First-principles data

Q: What does DFT (r2SCAN) give for MnCo2Ni5 (Fmm2, No. 42)?
A: The nearest-neighbour bond length d(Co–Ni) is 2.44 Å, the shortest Ni–Ni distance is 2.45 Å and the nearest-neighbour bond length d(Mn–Ni) is 2.48 Å.

Q: What does DFT (r2SCAN) give for BaRhIrGa2 (P4/nmm, No. 129)?
A: The width of the hyperbolic region is 0.00 eV and the average interband ε₂ between 800 and 2500 nm is 31.

Task: estimate the DFT (r2SCAN) result for Y2RhGeSi (C2/m, No. 12).
Answer: DOS at the Fermi level 0.41 per eV per atom

Q: What does hybrid DFT (HSE06) give for Sr3Co2NbO9 (C2, No. 5)?
A: The theoretical Eg^dir is 1.23 eV.